Simulation summary

[r2SCAN meta-GGA] NiRh3Pt2 (space group #123), (0 0 1) facet: specific surface energy = 2.4 J/m²
[r2SCAN+rVV10] Ag2CdGeSe4 (space group #111): ΔHf = -0.3 eV per atom
[r2SCAN meta-GGA] CsTa13Nb8Si14N42 (space group P-6): ΔHf = -1.3 eV per atom
[r2SCAN meta-GGA] Ba2Sc8Ir5Cu3 (space group #139): shear modulus = 22 GPa, Young's modulus = 53 GPa
[r2SCAN+rVV10] wolframite-type scandium niobate (space group #13): ΔHf = -3.4 eV per atom
[r2SCAN meta-GGA] Sc4As3Se (space group #139): mass density = 4.91 g/cm³, energy relative to the most stable decomposition products = 1 meV atom⁻¹, E_coh per atom = 5.10 eV per atom, density of states at the Fermi level = 0.24 per eV per atom
[r2SCAN meta-GGA] Sr2GaNbO6 (space group #87), (0 0 1) facet: specific surface energy = 1.3 J/m²
[HSE06 hybrid DFT] PbZn26Te27 (space group #216): theoretical Eg (with SOC) = 1.27 eV